DFT results

- trigonal CsRbSnF6 (space group No. 156), (11-20) surface, 12.4 Å thick: revPBE EA 2.73 eV
- cubic gallium antimonide, (110) surface, 12.8 Å thick: PBE0@PBE EA 3.43 eV [expt.: electron affinity 4.06 eV (single crystal, (110) face, photoelectric threshold minus gap)]
- BiSbTe3 (space group R3m), sheet, 1 layer: DFT (LDA) (remark: doubtful) EA 4.51 eV
- orthorhombic In2Al3P4As (space group No. 44), (100) surface, 8.0 Å thick: DFT-PBE EA 4.27 eV
- trigonal GaInAsBi (space group No. 156), (11-20) surface, 4.3 Å thick: DFT-r2SCAN EA 3.49 eV
- Al2PAs (space group R3m), (11-20) surface, 13.8 Å film: PW91 EA 4.47 eV
- delta-gallium(II) selenide, two-dimensional (2D) nanosheet, 1L: SCAN EA 3.67 eV [expt.: GaSe (phase not stated): electron affinity 3.35 eV]
- monoclinic ordered Si0.5Ge0.5O2 (space group No. 4), (100) surface, 8.8 Å thick: DFT-PBEsol EA 5.88 eV